Computed values

| Crystal | Case | Theory | Remark | Result |
|---|---|---|---|---|
| InGaZnO4 in a low-density amorphous state at 5.24 g/cm³ | O atom (bonded to 1 In, 1 Ga and 1 Zn at 1.85 to 2.21 Å), melt-quench model no. 6, without defects | LAK on r2SCAN geometries | such values missed their lab check; a learned potential made the glass | ¹⁷O quadrupole coupling constant (C_Q) 4.48 MHz |
| amorphous phase of In-Ga-Zn-O with 2:2:1 cation stoichiometry | O atom (bonded to 2 In and 1 Ga; to 1 In, 1 Ga and 1 Zn without the defect; 3.09 Å from the defect) at interstitial H (charge -1; as a hydroxyl; nearest metals Zn at 2.5 Å, In at 2.7 Å, In at 2.8 Å, Ga at 2.9 Å and Zn at 2.9 Å) | r2SCAN meta-GGA | such values missed their lab check; a learned potential made the glass; it may ionize in a larger cell; metals trap two of the electrons, and in HSE06 such forms are almost never as stable as charge +1; includes a lasting rearrangement of the glass; the sign means little, as η is near 1 | ¹⁷O quadrupole coupling constant (C_Q) -3.26 MHz; EFG tensor asymmetry 0.95 |
| amorphous In-Ga-Zn oxide (In:Ga:Zn = 1:3:2) | O atom (neighbours Ga at 1.93 Å (which has 4 O), Ga at 1.96 Å (4 O), Ga at 1.99 Å (4 O), In at 2.44 Å (4 O); 2.37 Å from the defect) at an O vacancy holding two H (charge 0; as two H on metals; the missing O was bonded to 2 In and 1 Ga; nearest metals In at 1.8 Å, Ga at 1.8 Å, In at 2.3 Å, Ga at 3.1 Å and Ga at 3.2 Å) | LAK on r2SCAN geometries | such values missed their lab check; a learned potential made the glass | ¹⁷O quadrupole coupling constant (C_Q) 3.60 MHz; EFG tensor asymmetry 0.41 |
| amorphous phase of In-Ga-Zn-O with 1:4:1 cation stoichiometry | O atom (bonded to 2 Ga and 1 Zn at 1.84 to 1.96 Å), melt-quench model no. 1, without defects | LAK on r2SCAN geometries | such values missed their lab check; a learned potential made the glass | ¹⁷O quadrupole coupling constant (C_Q) 6.22 MHz |
| amorphous Ga2O3 | O atom (bonded to 3 Ga; 3.96 Å from the defect) at an O vacancy holding two H (charge +2; as one H on metal and a hydroxyl; the missing O was bonded to 4 Ga; nearest metals Ga at 1.8 Å, Ga at 2.1 Å, Ga at 2.2 Å, Ga at 2.4 Å and Ga at 3.3 Å) | HSE06 on r2SCAN geometries | such values missed their lab check; a learned potential made the glass | ¹⁷O quadrupole coupling constant (C_Q) 5.32 MHz |
| a-In-Zn-O (cation ratio In:Zn = 1:3) | O atom (bonded to 2 In and 2 Zn; 3.91 Å from the defect) at an O vacancy holding one H (charge +1; as H on metal; the missing O was bonded to 1 In and 3 Zn; nearest metals Zn at 2.0 Å, Zn at 2.0 Å, In at 2.4 Å, Zn at 2.4 Å and Zn at 3.2 Å) | r2SCAN meta-GGA | such values missed their lab check; a learned potential made the glass | ¹⁷O quadrupole coupling constant (C_Q) 3.63 MHz; EFG tensor asymmetry 0.46 |
| amorphous phase of In-Ga-Zn-O with 3:2:1 cation stoichiometry | O atom (bonded to 1 In and 2 Ga at 1.84 to 2.13 Å), melt-quench model no. 2, without defects | HSE06 on r2SCAN geometries | such values missed their lab check; a learned potential made the glass | ¹⁷O quadrupole coupling constant (C_Q) -4.78 MHz |
| amorphous phase of In-Ga-Zn-O with 1:2:1 cation stoichiometry | O atom (bonded to 1 In and 2 Ga; 3.19 Å from the defect) at interstitial H (charge -1; as a hydroxyl; nearest metals Ga at 2.4 Å, In at 2.5 Å, Ga at 2.8 Å, Ga at 2.9 Å and In at 3.0 Å) | r2SCAN meta-GGA | such values missed their lab check; a learned potential made the glass; it may ionize in a larger cell; metals trap two of the electrons, and in HSE06 such forms are almost never as stable as charge +1; includes a lasting rearrangement of the glass | ¹⁷O quadrupole coupling constant (C_Q) 6.10 MHz; EFG tensor asymmetry 0.09 |
| amorphous phase of In-Ga-Zn-O with 4:2:3 cation stoichiometry | O atom (bonded to 1 In and 2 Ga at 1.85 to 2.08 Å), melt-quench model no. 4, without defects | r2SCAN meta-GGA | such values missed their lab check; a learned potential made the glass | ¹⁷O quadrupole coupling constant (C_Q) 6.50 MHz; EFG tensor asymmetry 0.10 |
| amorphous phase of In-Ga-Zn-O with 2:1:3 cation stoichiometry | O atom (bonded to 2 In and 1 Zn; 3.17 Å from the defect) at an O vacancy (charge +2; the missing O was bonded to 2 In and 2 Zn; nearest metals Zn at 2.5 Å, Zn at 2.5 Å, In at 2.5 Å, In at 3.0 Å and Zn at 3.1 Å) | LAK on r2SCAN geometries | such values missed their lab check; a learned potential made the glass | ¹⁷O quadrupole coupling constant (C_Q) -4.94 MHz |
| amorphous In-Ga-Zn oxide (In:Ga:Zn = 1:1:4) | O atom (bonded to 1 Ga and 2 Zn; 1.95 Å from the defect) at an O vacancy holding two H (charge +2; as one H on metal and a hydroxyl; the missing O was bonded to 1 In and 3 Zn; nearest metals Zn at 1.9 Å, Zn at 2.0 Å, Zn at 2.4 Å, In at 2.6 Å and Ga at 3.1 Å) | LAK on r2SCAN geometries | such values missed their lab check; a learned potential made the glass | ¹⁷O quadrupole coupling constant (C_Q) -3.40 MHz |
| amorphous phase of In-Ga-Zn-O with 2:1:2 cation stoichiometry | O atom (bonded to 2 In and 1 Zn; 3.00 Å from the defect) at an O vacancy holding two H (charge 0; as two H on metals; the missing O was bonded to 2 In and 2 Zn; nearest metals In at 2.2 Å, In at 2.2 Å, Zn at 2.6 Å, Zn at 3.1 Å and In at 3.7 Å) | r2SCAN meta-GGA | such values missed their lab check; a learned potential made the glass; the sign means little, as η is near 1 | ¹⁷O quadrupole coupling constant (C_Q) 3.15 MHz; EFG tensor asymmetry 0.90 |
| a-In-Ga-O (cation ratio In:Ga = 1:2) | O atom (bonded to 2 In and 1 Ga; 3.16 Å from the defect) at an O vacancy (charge +2; the missing O was bonded to 1 In and 2 Ga; nearest metals In at 1.9 Å, Ga at 2.0 Å, Ga at 2.1 Å, In at 3.3 Å and In at 3.4 Å) | HSE06 on r2SCAN geometries | such values missed their lab check; a learned potential made the glass; includes a lasting rearrangement of the glass | ¹⁷O quadrupole coupling constant (C_Q) 6.01 MHz |
| a-In-Ga-O (cation ratio In:Ga = 3:1) | O atom (bonded to 2 In and 1 Ga; 3.25 Å from the defect) at an O vacancy (charge 0; the missing O was bonded to 1 In and 2 Ga; nearest metals Ga at 1.6 Å, Ga at 1.9 Å, In at 2.0 Å, Ga at 3.2 Å and In at 3.2 Å) | r2SCAN meta-GGA | such values missed their lab check; a learned potential made the glass | ¹⁷O quadrupole coupling constant (C_Q) 4.22 MHz; EFG tensor asymmetry 0.02 |
| amorphous phase of In-Ga-Zn-O with 3:1:2 cation stoichiometry | O atom (bonded to 1 In, 1 Ga and 1 Zn; 3.53 Å from the defect) at an O vacancy (charge +2; the missing O was bonded to 2 In and 1 Ga; nearest metals In at 2.2 Å, In at 2.5 Å, Ga at 3.0 Å, Ga at 3.1 Å and In at 3.3 Å) | HSE06 on r2SCAN geometries | such values missed their lab check; a learned potential made the glass; includes a lasting rearrangement of the glass | ¹⁷O quadrupole coupling constant (C_Q) 4.71 MHz |
| amorphous phase of In-Ga-Zn-O with 1:3:6 cation stoichiometry | O atom (bonded to 1 In and 2 Zn; 2.76 Å from the defect) at interstitial H (charge +1; as a hydroxyl; nearest metals Ga at 2.3 Å, Zn at 2.5 Å, In at 2.6 Å, In at 2.9 Å and Ga at 2.9 Å) | r2SCAN meta-GGA | such values missed their lab check; a learned potential made the glass | ¹⁷O quadrupole coupling constant (C_Q) 5.57 MHz; EFG tensor asymmetry 0.43 |
| amorphous phase of In-Ga-Zn-O with 5:1:6 cation stoichiometry | O atom (bonded to 1 In and 3 Zn at 1.95 to 2.14 Å), melt-quench model no. 4, without defects | LAK on r2SCAN geometries | such values missed their lab check; a learned potential made the glass | ¹⁷O quadrupole coupling constant (C_Q) -2.37 MHz |
| amorphous phase of In-Ga-Zn-O with 10:1:1 cation stoichiometry | O atom (bonded to 3 In at 2.10 to 2.11 Å), melt-quench model no. 3, without defects | r2SCAN meta-GGA | such values missed their lab check; a learned potential made the glass | ¹⁷O quadrupole coupling constant (C_Q) -4.75 MHz; EFG tensor asymmetry 0.84 |
| a-In-Ga-O (cation ratio In:Ga = 1:5) | O atom (bonded to 1 In and 2 Ga; 2.70 Å from the defect) at interstitial H (charge -1; as H on metal; nearest metals Ga at 1.7 Å, Ga at 1.8 Å, Ga at 2.3 Å, Ga at 2.8 Å and In at 3.3 Å) | LAK on r2SCAN geometries | such values missed their lab check; a learned potential made the glass; usually not the lowest form at this charge | ¹⁷O quadrupole coupling constant (C_Q) 4.83 MHz |
| a-Ga-Zn-O (cation ratio Ga:Zn = 1:2) | O atom (bonded to 2 Ga and 1 Zn; 3.54 Å from the defect) at interstitial H (charge +1; as a hydroxyl; nearest metals Ga at 2.4 Å, Zn at 2.4 Å, Zn at 2.4 Å, Zn at 2.7 Å and Zn at 2.9 Å) | HSE06 on r2SCAN geometries | such values missed their lab check; a learned potential made the glass; includes a lasting rearrangement of the glass | ¹⁷O quadrupole coupling constant (C_Q) 4.78 MHz |
| a-In-Zn-O (cation ratio In:Zn = 1:1) | O atom (bonded to 2 In and 2 Zn; 3.98 Å from the defect) at interstitial H (charge -1; as a hydroxyl; nearest metals In at 2.6 Å, Zn at 2.6 Å, In at 2.6 Å, Zn at 2.7 Å and In at 2.9 Å) | r2SCAN meta-GGA | such values missed their lab check; a learned potential made the glass; it may ionize in a larger cell; metals trap two of the electrons, and in HSE06 such forms are almost never as stable as charge +1 | ¹⁷O quadrupole coupling constant (C_Q) 2.68 MHz; EFG tensor asymmetry 0.64 |
| amorphous In2O3 | O atom (bonded to 4 In; to 3 In without the defect; 3.56 Å from the defect) at interstitial H (charge -1; as a hydroxyl; nearest metals In at 2.7 Å, In at 2.9 Å, In at 2.9 Å, In at 3.0 Å and In at 3.2 Å) | r2SCAN meta-GGA | such values missed their lab check; a learned potential made the glass; the structure isn't a minimum in HSE06; it may ionize in a larger cell; metals trap two of the electrons, and in HSE06 such forms are almost never as stable as charge +1; includes a lasting rearrangement of the glass | ¹⁷O quadrupole coupling constant (C_Q) -2.07 MHz; EFG tensor asymmetry 0.89 |
| amorphous phase of In-Ga-Zn-O with 2:1:1 cation stoichiometry | O atom (bonded to 1 In, 1 Ga and 1 Zn at 1.89 to 2.12 Å), melt-quench model no. 3, without defects | LAK on r2SCAN geometries | such values missed their lab check; a learned potential made the glass | ¹⁷O quadrupole coupling constant (C_Q) 6.22 MHz |
| amorphous In-Zn oxide (In:Zn = 1:2) | O atom (bonded to 1 In and 3 Zn at 1.99 to 2.20 Å), defect-free, quenched sample 2 | LAK on r2SCAN geometries | such values missed their lab check; a learned potential made the glass | ¹⁷O quadrupole coupling constant (C_Q) -3.14 MHz |